formula  symmetry  method  result
V6NiPt  Pm-3  r²SCAN  unscreened Drude plasma frequency ħω_p 2.47 eV; minimum principal-axis bare plasma energy ħω_p,min 2.26 eV; lowest plasmon frequency 11.41 eV; −Re(ε)/Im(ε) at a wavelength of 633 nm 0.27; αs (opaque sample) 33 %; T_lum (film thickness 10 nm) 13 %
Y8Se3S4  C2/m  r²SCAN  unscreened Drude plasma frequency ħω_p 2.84 eV; minimum principal-axis bare plasma energy ħω_p,min 2.53 eV; lowest plasmon frequency 17.05 eV; −Re(ε)/Im(ε) at a wavelength of 633 nm 1.0; αs (opaque sample) 38 %; T_lum (film thickness 10 nm) 53 %
Sc4SbTe3  Cmmm  r²SCAN+rVV10  unscreened Drude plasma frequency ħω_p 3.99 eV; minimum principal-axis bare plasma energy ħω_p,min 3.74 eV; lowest plasmon frequency 16.85 eV; αs (opaque sample) 57 %; T_lum (film thickness 10 nm) 56 %; width of the hyperbolic region 0.00 eV
LuNiGe2  Immm  r²SCAN  unscreened Drude plasma frequency ħω_p 4.07 eV; minimum principal-axis bare plasma energy ħω_p,min 2.93 eV; lowest plasmon frequency 16.95 eV; αs (opaque sample) 46 %; T_lum (film thickness 10 nm) 23 %; width of the hyperbolic region 0.00 eV
Zr6RhSe2  P-62m  r²SCAN  unscreened Drude plasma frequency ħω_p 3.24 eV; minimum principal-axis bare plasma energy ħω_p,min 1.88 eV; lowest plasmon frequency 11.70 eV; −Re(ε)/Im(ε) at a wavelength of 633 nm 0.08; αs (opaque sample) 39 %; T_lum (film thickness 10 nm) 20 %
IrPt2Cu  Cmmm  r²SCAN  unscreened Drude plasma frequency ħω_p 7.52 eV; minimum principal-axis bare plasma energy ħω_p,min 6.97 eV; −Re(ε)/Im(ε) at a wavelength of 633 nm 0.88; αs (opaque sample) 23 %; T_lum (film thickness 10 nm) 19 %; width of the hyperbolic region 0.00 eV
MgAg6Ge  P4/mmm  r²SCAN  unscreened Drude plasma frequency ħω_p 6.81 eV; minimum principal-axis bare plasma energy ħω_p,min 6.60 eV; −Re(ε)/Im(ε) at a wavelength of 633 nm 1.9; αs (opaque sample) 22 %; T_lum (film thickness 10 nm) 37 %; width of the hyperbolic region 0.00 eV
CaZn2Al2  I4/mmm  r²SCAN  unscreened Drude plasma frequency ħω_p 6.37 eV; minimum principal-axis bare plasma energy ħω_p,min 6.00 eV; lowest plasmon frequency 13.10 eV; αs (opaque sample) 37 %; T_lum (film thickness 10 nm) 18 %; width of the hyperbolic region 0.00 eV